Computed values

With HSE06 on r2SCAN+rVV10 geometries, we obtain for a stack of MoS2, WS2 and MoS2 (bottom to top) in AbA CaC AcA stacking (sites lettered from the bottom, anions in capitals, strained to a common lattice) (remark: not checked against measurements) a proportion of the conduction-band-edge state localised in layer 2 from the bottom of 0.00 % and a proportion of the conduction-band-edge state localised in layer 3 from the bottom of 100 %.
With HSE06 on r2SCAN+rVV10 geometries, we obtain for a stack of MoSe2, MoSe2 and WSe2 (bottom to top) in AbA BaB CbC stacking (sites lettered from the bottom, anions in capitals, strained to a common lattice) (remark: not checked against measurements) a proportion of the conduction-band-edge state localised in layer 2 from the bottom of 52 % and a proportion of the conduction-band-edge state localised in layer 3 from the bottom of 8 %.